Simulation summary

With DFT (PBEsol), we obtain for SrLiBiTe$_{3}$ (P2$_{1}$/m) a direction-averaged hole mass m$_{h}$ (harmonic mean) of 0.580 m₀. Calculations on Ca$_{5}$Mg (P$\bar{6}$2m) with OFR2 yield a DOS within ~0.4 eV of E$_{F}$ of 1.101 states/eV per atom.